bare W(110) surface, reaction MoCl5 → MoCl4* + Cl* at a full inhibitor layer of 1,3-diisopropylimidazol-2-ylidene (bound by IiPr → C9H15N2* + ½ H2; 1.3 per nm²), simulation cell cross-section 1.48 nm² | r2SCAN+rVV10 (remark: an unconfirmed saddle; the inhibitors move aside, over an unknown barrier) | Bader charge on the reacting W atom in the transition state: 0.25 e | Bader charge on the reacting Mo atom in the transition state: 0.94 e | Bader charge on the reacting Cl atom in the transition state: -0.63 e